Simulation summary

Compound & Space group & Case & Theory & Elastic Debye temperature θ$_D$ [K] \\
\hline
triclinic Ba$_2$AsPBr$_2$ & P1, triclinic & superlattice period 1 + 1 & SevenNet-l3i5 (machine-learned potential) & 159.4 \\
PdCo4 & C2/m & - & MACE-MPA-0 (machine-learned potential) & 456.0 \\
WSiGe & P4/mmm & 1 + 1 superlattice & GGA-PBE & 512.3 \\
trigonal NbTaCN & P3m1, trigonal & superlattice period 2 + 2 & MACE-MPA-0 (machine-learned potential) & 479.0 \\
Al2AsP & R3m & 2 + 2 superlattice & GFN1-xTB (tight binding) & 388.6 \\
trigonal Cr$_2$VNbTi$_2$N$_6$ & P3m1, trigonal & superlattice period 1 + 1 & PET-OMat-S (machine-learned potential) & 694.5 \\
monoclinic PtPdGeSi & Pm, monoclinic & superlattice period 1 + 1 & PET-OMAD-S (machine-learned potential) & 309.0 \\
trigonal Zn$_2$SeTe & P3m1, trigonal & - & GGA-PBEsol & 242.7 \\